With r2SCAN with semicore states, we obtain for an O atom (bonded to 1 In, 1 Ga and 1 Zn at 1.83 to 2.06 Å) in a-InGaZnO4 at a low density of 4.75 g/cm³ (pristine structure from quench run 1) (remark: such values missed their lab check; a learned potential made the glass) a quadrupole coupling C_Q of ¹⁷O of 5.02 MHz.